Calculated properties

Compound	Space group	Case	Method	Remark	Result
Si2CGe	R3m	antimony incorporated on the silicon sublattice (3-fold site), 25% Sb-doped	PBEsol	-	DOS near EF (about ±0.4 eV) 0.256 states/eV per atom
TiTaSi4	F222	neutral vacancy on the tantalum sublattice, periodic cell with 36 atoms	PBEsol	-	DOS near EF (about ±0.4 eV) 0.333 states/eV per atom
K2OsBr6	Fm-3m	Se substituting for Br, 1 in 24	LDA	doubtful: the result may have an error that comes from the set-up or the analysis	DOS near EF (about ±0.4 eV) 0.524 states/eV per atom
FeCo3Ni3Ge	P4mm	Cr substituting for Fe, 1 in 4	r2SCAN	-	DOS near EF (about ±0.4 eV) 0.755 states/eV per atom; DOS spin polarization near EF -39.13 %; cell spin magnetic moment 32.54 μ_B; maximum local spin moment 2.982 μ_B